[RPBE//rev-vdW-DF2] the reaction cyclo[C(CH3)(NCH3)N(CH3)Si]* → SiN(C(CH3)(NCH3))(CH3)* on Ru(10-11) (remark: a pose with a barely broken bond is lower; DFT didn't follow the whole path): forward barrier E_a,fwd, referenced to the adsorbed reactant = 0.62 eV
[rev-vdW-DF2] reaction Al(N(CH3)2)(CH3)2* → Al(CH3)2* + N(CH3)2* on Mo(321) (remark: this method missed its lab check): forward barrier E_a,fwd, referenced to the adsorbed reactant = 0.10 eV, transition-state energy referenced to the vapour-phase reactant = -2.92 eV